Task: estimate the DFT (LDA) result for B2NP (P3m1) (+2% biaxial strain parallel to (11-20), zero out-of-plane strain).
Answer: lowest zone-center optical phonon frequency (negative if imaginary) 285.0 cm⁻¹